DFT results

At the r2SCAN level, brownmillerite-type In$_2$Sr$_2$O$_5$ ((100) in-plane biaxial strain of -2.4%) (remark: without LO-TO splitting) shows a maximum zone-center phonon frequency (no LO-TO splitting) of 756 1/cm.
At the PBEsol level, AuRuHfMg (F-43m, No. 216) (remark: without LO-TO splitting) shows a maximum zone-center phonon frequency (no LO-TO splitting) of 278 1/cm.
According to PBE0, In3Al2P3As2 (R3m) (at 6 GPa) (remark: without LO-TO splitting) has a maximum zone-center phonon frequency (no LO-TO splitting) of 480 1/cm.
According to r2SCAN, InGa4BP6 (P3m1) (remark: without LO-TO splitting) has a maximum zone-center phonon frequency (no LO-TO splitting) of 724 1/cm.
At the PET-OMAD-S (machine-learned potential) level, In$_3$GaP$_4$ (Pmn2$_1$, No. 31) (remark: without LO-TO splitting) shows a maximum zone-center phonon frequency (no LO-TO splitting) of 348 1/cm.
At the r2SCAN level, TlRh$_2$CaSi (I4mm, No. 107) (under 5 GPa) (remark: without LO-TO splitting) shows a maximum zone-center phonon frequency (no LO-TO splitting) of 397 1/cm.
At the HSE06 level, Hg$_3$STe$_2$ (Imm2, No. 44) (remark: without LO-TO splitting) shows a maximum zone-center phonon frequency (no LO-TO splitting) of 243 1/cm.
According to LDA, Al$_2$AsBi (I-42d, No. 122) (remark: without LO-TO splitting) has a maximum zone-center phonon frequency (no LO-TO splitting) of 360 1/cm.
At the rVV10 level, Bi$_2$Ba$_3$Se$_6$ (R-3m, No. 166) (remark: without LO-TO splitting) shows a maximum zone-center phonon frequency (no LO-TO splitting) of 170 1/cm.
According to SevenNet-l3i5 (machine-learned potential), TiGeO$_4$ (I-4m2, No. 119) ((110) in-plane biaxial strain of -3.6%) (remark: without LO-TO splitting) has a maximum zone-center phonon frequency (no LO-TO splitting) of 705 1/cm.
At the GFN1-xTB (tight binding) level, SiSn (Cm, No. 8) (remark: without LO-TO splitting) shows a maximum zone-center phonon frequency (no LO-TO splitting) of 473 1/cm.
At the MACE-MPA-0 (machine-learned potential) level, Sn$_4$PbS$_5$ (R-3m, No. 166) (remark: without LO-TO splitting) shows a maximum zone-center phonon frequency (no LO-TO splitting) of 234 1/cm.